Computed values

Mn on Ga's site next to interstitial N in wurtzite GaN (P63mc) (charge -1, Cs symmetry, local vibrational mode: the 3rd highest of 3, in a phonon gap) was studied in r²SCAN, where its normalised kinetic energy distribution (KED) weight in the mode for a neighbouring N atom 1.43 Å away from the defect's N equals 0.41, its KE(defect N)/KE(mode) equals 0.35, its kinetic energy distribution (KED) fraction for one manganese atom 1.92 Å from the defect's nitrogen equals 0.05 and its angle of the mode eigenvector to the crystallographic c axis at the defect's nitrogen atom equals 31 °.
Within HSE, Ta in an interstitial position (Ta_i) in beta-N4Si3 (spin magnetic moments of 0 and 1 μB in charge states -1 and -2, respectively, metastable in charge state -1) (remark: one charge is never the lowest (negative U); a lower electronic state was found; the same atoms are lower as another defect; such barriers missed their lab check, and real ones can be far lower) is found to have a classical electron-capture energy barrier from the crossing of the configuration-coordinate curves, initial charge -1 of 0.76 eV and a Marcus-theory energy barrier to electron capture, initial charge -1 of 0.69 eV.
Within r²SCAN molecular dynamics, the recoil ejection of Cu from the surface of initially clean Cu(100) surface with Cl at a coverage of 7.9 × 10¹⁴ cm⁻² (kick along the outward normal to the Cu atom, which has 8 Cu-Cu and 2 Cu-Cl bonds to the surface and lies 1.66 Å below the highest atom, 1.01 nm² cell at 0 K, one trajectory after a recoil of 6.237 eV, the departing fragment being the kicked atoms with any ligands that hung on them, less any that have broken away) is found to have a rise of the departing fragment at 107.72 fs of 3.52 angstrom, a rise of the departing fragment at 136.91 fs of 4.06 angstrom, a rise of the departing fragment at 163.32 fs of 4.56 angstrom and a rise of the departing fragment at 189.18 fs of 5.07 angstrom.
Within r²SCAN, Ge on Ga's site with added H near the interface of Si3N4 on the polar faces of GaN (3.2 Å inside GaN from interface 1, Si3N4/GaN on the (0001) Ga face) (remark: one site in one model; a metastable level in HSE06; the passivant doesn't stay bonded at the defect; its depth differs with its charge; the same calculation in HSE06 missed its lab check) is found to have an E(+2/+1) − E_V, with E_V of GaN of 1.91 eV and an E(+1/0) − E_V, with E_V of GaN of 1.94 eV.
Substitutional F on the O site (F_O) in hexagonal La2O3 (O site type: 6 × La at mean 2.73 Å, spin polarization 1 μB at q = 0 and 0 μB at q = -1, metastable minimum used for q = -1) was studied in HISS (remark: from an extrapolated curve; such barriers missed their lab check, and real ones can be far lower), where its Marcus-theory energy barrier to electron capture, initial charge 0 equals 0.10 eV.
A Si atom (bonded to H and 3 C) of intact adsorbed SiHMe3 on fluorinated m-HfO2(-111) slab with 18.3 F atoms per nm² of surface (adsorption density 0.76 nm⁻²) was studied in HSE06 ΔSCF on r²SCAN+rVV10 geometries (remark: its lab check passed, but had no case like this; the surface is metastable, as it has a lower form; a bond of the surface opens), where its Si 2p3/2 core-level binding energy (CLBE, from the surface's pre-adsorption vacuum level, aligned to one measured peak) equals 106.47 eV.
GeH(SiH3)(OH)–SiH3 + H2O (aqueous Ge–Si cleavage assisted by NH3, SiGe cluster model) (microsolvated by 3 extra waters, 1 mol/L etchant, associative route) was studied in ωB97M-V/SMD//B3LYP-D4 (remark: this method missed its lab check), where its electronic energy of the entrance-channel complex relative to the separated-reactant asymptote equals -34.6 kJ mol⁻¹, its electronic energy of the first transition state (Ge–O bond formation with hydrogen transfer) with respect to the isolated reactants equals -4.1 kJ mol⁻¹, its electronic energy of adduct IM1 with respect to the separated reactants equals -7.7 kJ mol⁻¹, its electronic energy change from the isolated reactants to transition state 2 (Ge-Si bond dissociation) equals 58.0 kJ mol⁻¹, its E_el(INT2, bond cleaved, new group on the center) − E_el(separated reactants) equals 50.9 kJ mol⁻¹ and its electronic energy ΔE of the third TS (transfer of H) measured from the isolated reactants equals 72.0 kJ mol⁻¹.
Within optB88-vdW//rev-vdW-DF2, Al(N(CH3)2)2(iPr-amd) adsorbed on Al/Cu-terminated θ-CuAl2(101) (iPr-amd: N,N'-diisopropylacetamidinate) (remark: the same calculation in rev-vdW-DF2 missed its lab check on binding energies) is found to have a harmonic Gibbs free energy of adsorption at 10 Pa and 200 °C of -0.27 eV, a harmonic Gibbs free energy of adsorption at 10 Pa and 300 °C of 0.10 eV and a harmonic Gibbs free energy of adsorption at 10 Pa and 400 °C of 0.46 eV.
interstitial H in amorphous Ga-Sn oxide (Ga:Sn = 1:1) (charge +1, as a hydroxyl whose O is bonded to Sn at 2.12 Å, Sn at 2.13 Å, with the next O 2.05 Å from H) was studied in r²SCAN (remark: a learned potential made the glass; this method's wavenumbers just missed their lab check), where its ν_O-H (harmonic) equals 3531 1/cm, its d_O-H equals 0.976 angstrom and its net charge on H by Bader partitioning equals 0.60 e.
Fe migration by the interstitial mechanism in WN (Pm-3m) was studied in r²SCAN (remark: not checked against measurements; a lower path may be missing), where its activation energy for migration in three dimensions equals 6.93 eV and its solution energy at the highest saddle point, relative to bulk Fe equals 7.54 eV.
Within GGA-PBEsol, the band of the antisymmetric C-H stretch of CH3 bonded to Si (mixed with the antisymmetric C-H stretch of CH3 bonded to N; 4 modes per cell) at the reacting site after the step SiMe2(NMe2)2 → SiMe2(NMe2)* + NMe2* on clean α-Al2O3(0001) surface (in-plane cell area of 1.4 nm²) (remark: not checked against measurements; other bonds also changed, which the equation doesn't show; the product may have lower forms) is found to have an IR intensity per cell with the field normal to the surface of 6.7 km/mol.
Within r²SCAN with HSE06 band edges, Nb on Ga's site in Ga3AlP4 (P-43m) (an ordered alloy) (remark: less sure for a partly filled d or f shell; a charge may not be stable) is found to have an ε(2+/+) − E_v of 0.21 eV, an E_c − ε(2+/+) of 2.08 eV, an ε(0/-) − E_v of 2.22 eV and an E_c − ε(0/-) of 0.07 eV.